Calculated properties

Compound & System & Method & Remark & Result \\
\hline
I41/amd TiO₂ (anatase) as a freestanding (101) slab 6 cation layers thick & unpassivated slab, 2×1 in-plane supercell, 1 Sr in place of Ti and 1 missing O per 39 Å², dopants in the second cation plane & one-shot HSE06 on r2SCAN+rVV10 orbitals and geometries & not checked against measurements; one-shot gaps come out too wide in this compound; the k-mesh can miss a band edge & EA (surface nearest the dopants) 4.48 eV; E_vac − E_CBM at the far surface 4.21 eV; calculated band gap Eg (counting any surface states) 4.2 eV \\
freestanding (101)-oriented rutile GeO₂ (P42/mnm) film 10 cation layers thick & no adsorbates & one-shot HSE06 on r2SCAN+rVV10 orbitals and geometries & not checked against measurements; the k-mesh can miss a band edge & EA (bulk band edge, mean of both faces) 4.97 eV \\
a free-standing (111) film of 5 cation layers cut from cubic (fluorite, Fm-3m) CeO2 & with 1 × (O replaced by 2 Cl) on each face per 51 Å² cell & one-shot HSE06 on r2SCAN+rVV10 orbitals and geometries & not checked against measurements; one-shot gaps come out too wide in this compound; the k-mesh can miss a band edge & EA (bulk band edge, mean of both faces) 4.20 eV \\
4-cation-layer free-standing (001) slab of α-PbO₂-structured SnO₂ (Pbcn) & indices defined for lattice constants 4.7, 5.7, 5.2 Å, nothing adsorbed & one-shot HSE06 on r2SCAN+rVV10 orbitals and geometries & not checked against measurements; it may have no barrier to the lower form; only metastable; the k-mesh can miss a band edge & EA (bulk band edge, mean of both faces) 6.15 eV \\